Computed values

- Mg4RbPAs2 (space group P4/mmm): AM05 (remark: without LO-TO splitting) highest Γ-point phonon frequency 322 1/cm
- yttrium oxyiodide (YOI) (space group R-3m): LDA electron effective mass m* 1.27 m₀
- NiCaO2 (space group P4/mmm): r2SCAN (remark: doubtful: the average over energy may be far from the value at the Fermi level itself, and can even change the other way) electronic density of states near the Fermi level (within about 0.2 eV) 0.479 states/eV per atom
- ReWNb2S8 (space group Pm): GFN1-xTB (tight binding) (remark: doubtful: it includes the strain energy of another functional's geometry) energy relative to the Pmm2 ordering with 0% unlike pairs -91.07 meV/atom